DFT results

With r2SCAN with HSE06 band edges, we obtain for substitutional Zr on the La site (ZrLa) in tetragonal LaCuOS (lanthanum copper oxysulfide) [P4/nmm] a free-to-bound emission linewidth at room temperature (hole capture in charge state 0) of 0.37 eV.